Calculated properties

Task: estimate the LDA result for the (100) facet of orthorhombic ZnAuNi2 in #59 (d_slab = 10.6 Å) (remark: doubtful: it includes the strain energy of another functional's geometry).
Answer: surface energy 2.19 J/m²

Q: What does HSE06 give for the (001) surface of TiVSi4 in C2/m (14.2 Å film) (remark: doubtful: it includes the strain energy of another functional's geometry)?
A: The surface energy is 1.44 J/m².